DFT results

amorphous SiO2/HfO2 with an oxide layer of 75% Mo and 25% Ge by r2SCAN meta-GGA (remark: a learned potential made the glass) → threshold shift -0.179 V, added thickness 4.10 Å, energy per cation from its crystalline oxide -0.004 eV
tetragonal Sr2ZnN2(110) covered by hexagonal SrPd5(10-10) by r²SCAN+rVV10 → shortest distance across 2.07 Å, interface dipole 2.55 eV
orthorhombic Ca3VN3(010)/hexagonal WSe2(0001) stack by r²SCAN+rVV10 with HSE06 band edges → valence offset (film less substrate) 0.491 eV, conduction offset (film less substrate) 0.983 eV
2D heterostructure MoxW1−xTe2 (x = 0.5)/SiH by r²SCAN+rVV10 → binding energy 9.74 meV/Å², spacing 2.94 Å, interface dipole 0.0189 eV